At the LAK ΔSCF on r2SCAN geometries level, an O atom (neighbours Ga at 1.85 Å (which has 4 O), Ga at 1.85 Å (3 O), In at 2.25 Å (6 O), In at 2.47 Å (6 O); 2.79 Å from the defect) at an O vacancy holding two H (charge 0; as two H on metals; the missing O was bonded to 2 Ga and 1 Zn; nearest metals Ga at 1.9 Å, Zn at 2.1 Å, Ga at 2.2 Å, In at 3.4 Å and Ga at 3.7 Å) in low-density amorphous structure of InGaZnO4 at 5.24 grams per cubic centimetre (remark: not checked against measurements; a learned potential made the glass) shows an EB(O 1s) − ⟨EB(O 1s, defect-free film)⟩ of 0.10 eV.